Within DFT (r2SCAN), a N monovacancy in beta-trisilicon tetranitride (on the N site with 3 Si neighbours at a mean 1.73 Å, net spin 1 μB at charge +2 and 0 μB at charge +1) (remark: one charge is never the lowest (negative U); one charge would lose its carrier to a band; this method missed its lab check) is found to have a (+1/+2) level relative to the valence band maximum of -0.49 eV and a (+1/+2) level's depth below the conduction band minimum of 5.48 eV.
W in an interstitial position in α-gallium mononitride (net spin 1 μB at charge +5 and 0 μB at charge +4) was studied in HISS (remark: an unsure charge correction; this method missed its lab check), where its (+4/+5) level relative to the valence band maximum equals 0.69 eV and its (+4/+5) level's depth below the conduction band minimum equals 3.37 eV.
Mg on Zr's site in monoclinic ZrO2 (space group P21/c) was studied in DD-RSH-CAM, where its (-2/0) level relative to the valence band maximum equals 2.06 eV and its (-2/0) level's depth below the conduction band minimum equals 4.23 eV.
F adsorbed on free-standing monolayer 1T-SnSe₂ was studied in rev-vdW-DF2 (remark: the same atoms are lower as another defect; such values missed their lab check), where its (+1/+2) level relative to the valence band maximum equals -0.35 eV, its (+1/+2) level's depth below the conduction band minimum equals 1.06 eV and its (+2/+1) charge transition level relative to the vacuum level equals -6.52 eV.
A defect pair of Si at the Hf position and N at the O position in monoclinic hafnium(IV) oxide (space group No. 14) (in its lowest form at each charge) was studied in hybrid DFT (HSE06) (remark: not checked against measurements), where its (+2/+3) level relative to the valence band maximum equals 2.16 eV, its pressure coefficient of ε(+3/+2) − EV equals 26 meV/GPa and its pressure derivative of the (+3/+2) level depth below the conduction-band minimum equals -26 meV/GPa.
Si-substituted h-BN monolayer with an adjacent V_N, Si on the B sublattice, free-standing was studied in r²SCAN+rVV10+SOC (remark: such values missed their lab check), where its (+1/+2) level relative to the valence band maximum equals -1.59 eV, its (+2/+1) charge transition level relative to the vacuum level equals -7.63 eV, its (0/+1) level relative to the valence band maximum equals 0.62 eV, its (+1/0) charge transition level relative to the vacuum level equals -5.42 eV, its (-1/0) level relative to the valence band maximum equals 4.25 eV and its (0/-1) charge transition level relative to the vacuum level equals -1.79 eV.
Within G₀W₀@r²SCAN + r²SCAN+rVV10 relaxation energies, Ru at the Ge position in rhombohedral germanium(II) telluride (remark: spin-orbit coupling matters here, and is left out; less sure for a partly filled d or f shell; a charge may not be stable; not converged with the cell's size; not checked against measurements) is found to have a (-4/-3) level relative to the valence band maximum of 0.64 eV.
Within HISS, an O monovacancy in hexagonal lanthanum sesquioxide (space group No. 164) (on the O site with 4 La neighbours at a mean 2.39 Å, net spin 1 μB at charge -1 and 2 μB at charge -2, in a metastable form at charge -1) (remark: one charge is never the lowest (negative U); the spin is unsure; this method missed its lab check) is found to have a (-2/-1) level relative to the valence band maximum of 5.45 eV and a (-2/-1) level's depth below the conduction band minimum of 0.44 eV.